When the 90° Shockley partial in AlSb (F-43m) (Burgers vector 1/6⟨112⟩, line along ⟨110⟩, glide plane (111), core structure: glide set, with the single-period reconstruction, dipole array with cores 21 Å apart) is calculated with DFT (r2SCAN) (remark: not checked against measurements; the cell has little or no gap, so it may not be converged), the shortest Al-Sb bond length at the Al core is 2.63 angstrom, the max. Al-Sb bond length, Al core is 2.76 angstrom and the length of the Al-Al bond at the Al dislocation core is 2.67 angstrom.